formula & functional & remark & lowest-barrier direction's hop activation energy [eV] \\
\hline
a single Ru adatom on Ru(0001) with Cr in a quarter of its top layer & r²SCAN+rVV10 & not checked against measurements; functionals disagree on its spin; the added element's arrangement is assumed & 0.370 \\
isolated Mo adatom on W(110) whose top layer contains Zr at a fraction of 1/4 & DFT (PBEsol) & not checked against measurements; the added element's arrangement is assumed & 2.160 \\